Calculated properties

According to DFT (r2SCAN), the (1-10) facet of Y7TcSi8O28 in P1 has a γ_surf of 1.12 J/m2.
At the DFT (r2SCAN) level, the (10-14) facet of ScInTe2 in R-3m shows a γ_surf of 0.27 J/m2.
According to r²SCAN+D4, the (0001) facet of GaGeTe in R-3m has a γ_surf of 0.11 J/m2.
According to DFT (r2SCAN), the (1-10) facet of Bi12AuTa3O28 in P1 has a γ_surf of 0.59 J/m2.
According to DFT (r2SCAN), the (100) facet of Ni3PtN in Pm-3m has a γ_surf of 1.74 J/m2.
At the r²SCAN+rVV10 level, the (001) facet of Ba(PF6)2 in P-4m2 shows a γ_surf of 0.09 J/m2.
According to DFT (r2SCAN), the (112) surface of SmTc2Si2 in I4/mmm has a γ_surf of 1.80 J/m2.
According to r²SCAN+rVV10, the (0001) facet of Ca2Tl3InN in P3m1 has a γ_surf of 0.51 J/m2.
According to DFT (r2SCAN), the (20-23) facet of HfWC2 in P63/mmc has a γ_surf of 2.86 J/m2.
At the DFT (r2SCAN) level, the (111) facet of Rb2Mg2W3O12 in P213 shows a γ_surf of 0.60 J/m2.
At the DFT (r2SCAN) level, the (2-11) facet of YBiSc2(BO3)4 in P-1 shows a γ_surf of 0.88 J/m2.
At the DFT (r2SCAN) level, the (110) facet of Mg2HgAs2 in Ibca (remark: may be polar) shows a γ_surf of 0.61 J/m2.
At the DFT (r2SCAN) level, the (10-10) surface of CsK3 in P63/mmc (remark: perhaps lowered by a distortion) shows a γ_surf of 0.10 J/m2.
At the DFT (r2SCAN) level, the (101) surface of Cu2BeSnSe4 in I-4 shows a γ_surf of 0.43 J/m2.
At the DFT (r2SCAN) level, the (100) facet of ZrP2 in I4/mcm shows a γ_surf of 1.47 J/m2.
According to DFT (r2SCAN), the (001) facet of Fe4Co in I4/mmm has a γ_surf of 2.62 J/m2.
According to DFT (r2SCAN), the (010) surface of Co2SiP in P21/c (no spin) has a γ_surf of 2.18 J/m2.
At the DFT (r2SCAN) level, the (010) facet of BaSr3Hf2O7S in Cmmm shows a γ_surf of 1.12 J/m2.
At the r²SCAN+rVV10 level, the (01-12) facet of CdPdF6 in R-3 shows a γ_surf of 0.49 J/m2.
According to DFT (r2SCAN), the (10-1) facet of Ni2SiP5 in C2/m (spin-paired calculation) has a γ_surf of 1.05 J/m2.
At the DFT (r2SCAN) level, the (0001) facet of Zr6CO2 in P-31m shows a γ_surf of 1.60 J/m2.
According to r²SCAN+rVV10, the (100) facet of BaSb2Te4 in Pnma has a γ_surf of 0.41 J/m2.
At the DFT (r2SCAN) level, the (10-1) facet of WO3 in Pbcm shows a γ_surf of 0.94 J/m2.
According to DFT (r2SCAN), the (011) facet of Y5TaWO12 in P-1 has a γ_surf of 1.24 J/m2.